Formula	Space group	Case	Theory	Remark	Formation energy [eV]	lab value
hexagonal Ti6BSi2	No. 189	neutral point defect B_Si, relative to the pure elements, supercell of 27 atoms	LAK	doubtful: it includes the strain energy of another functional's geometry	1.47	-
trigonal Ga6PAs5	No. 156	neutral point defect Va_As (site 2 of 5), relative to the pure elements, supercell of 36 atoms	r2SCAN	doubtful: it includes the strain energy of another functional's geometry	3.61	-
IrCuAl4	I422	neutral Cu-on-Ir antisite, 24-atom cell, from the pure elements	r2SCAN	-	1.81	-
orthorhombic SiGe7	No. 38	neutral point defect Va_Ge (site 4 of 5), supercell of 32 atoms, under silicon-rich conditions	PBE	doubtful	2.24	-
tetragonal MgO	No. 136	neutral point defect Va_Mg, supercell of 32 atoms, under magnesium-rich conditions	revPBE	-	8.24	-
monoclinic TaNbO5	No. 11	neutral point defect Va_Ta, relative to the pure elements, supercell of 28 atoms	SevenNet-l3i5 (machine-learned potential)	-	17.33	-
W4Mo2Ir3Ag3	Pm	neutral Mo vacancy (next to 4 Ag, 4 Ir, 1 Mo and 3 W), 24-atom cell, from the pure elements	PBEsol	-	1.95	-
alpha-TiCl3	R-3	neutral Ti interstitial, 32-atom cell, Ti-rich	PBE+D3(BJ)	-	-0.77	-
hcp Al	-	neutral point defect Al_i, relative to the pure elements, supercell of 48 atoms	PBEsol	-	2.69	-
monoclinic GeSi3O8	No. 12	neutral point defect Va_Si (site 1 of 2), relative to the pure elements, supercell of 36 atoms	SevenNet-l3i5 (machine-learned potential)	-	14.02	-
hexagonal TaWMo2Se8	No. 187	neutral point defect H_i, relative to the pure elements, supercell of 36 atoms	PBE+D3(BJ)	-	0.84	-
rhombohedral MgB2TiO6	No. 148	neutral point defect Mg_Ti, relative to the pure elements, supercell of 40 atoms	WC	doubtful: it includes the strain energy of another functional's geometry	5.97	-
ScGa2Al3N6	Cm	neutral N vacancy (site 3 of 6), 36-atom cell, from the pure elements	RPBE	doubtful: it includes the strain energy of another functional's geometry	4.86	-
trigonal Al3PAs2	No. 156	neutral point defect As_P, relative to the pure elements, supercell of 24 atoms	PET-OMat-S (machine-learned potential)	-	0.26	-
Ge3Si5	Amm2	neutral Si interstitial, under +4.5% of biaxial strain in the (001) plane, 32-atom cell, Ge-rich	PET-OMat-S (machine-learned potential)	-	2.96	-
monoclinic Ga5PAs4	No. 8	neutral point defect Va_Ga (site 4 of 5), relative to the pure elements, supercell of 30 atoms	LDA	-	3.21	-
tetragonal Pt	No. 139	neutral point defect H_i, referenced to the elemental phases, 27 atoms per supercell, biaxial ε_∥ = -1% in (001)	SevenNet-l3i5 (machine-learned potential)	-	1.18	-
Pb2HfTiO6	Pmm2	neutral Ti-on-Pb antisite, 30-atom cell, from the pure elements	PBEsol	-	-1.17	-
hexagonal CuGa2SiN4	No. 187	neutral point defect Va_N (next to 3 Cu), relative to the pure elements, supercell of 32 atoms	PBEsol	-	-0.21	-
monoclinic SnGe2Si3N8	No. 6	neutral point defect Sn_i, relative to the pure elements, supercell of 42 atoms	r2SCAN	-	4.35	-
tetragonal KMgAs	No. 129	neutral point defect Va_K, relative to the pure elements, supercell of 24 atoms	PBE	-	1.74	-
orthorhombic HfZr3O8	No. 25	neutral point defect Va_O (site 1 of 6), relative to the pure elements, supercell of 24 atoms	PBEsol	-	6.10	-
α-Zr	P63/mmc	neutral Zr vacancy, 36-atom cell, from the pure elements	LAK	doubtful: it includes the strain energy of another functional's geometry	2.19	Zr (β (bcc), Im-3m): vacancy formation energy 1.75 eV
tetragonal Zr2SiGeO8	No. 82	neutral point defect Va_O (next to 1 Si), relative to the pure elements, supercell of 24 atoms	LDA	doubtful: it includes the strain energy of another functional's geometry	6.48	-